DFT results

Compound	Case	Method	Remark	Rigid dissociation energy for loss of neutral Cl (no atoms relaxed) [eV]
Si(111) with an on-top H monolayer (one per top Si) in which Cl replaces H at an areal density of 5.2 nm⁻²	recoil ejection of Cl from the surface, chlorine at the very top of the slab, attached through 1 Cl–Si bond, recoiling perpendicularly outward, 0 K, 1.15 nm² cell	r2SCAN meta-GGA	this method missed its lab check on differences between elements' cohesive energies	4.08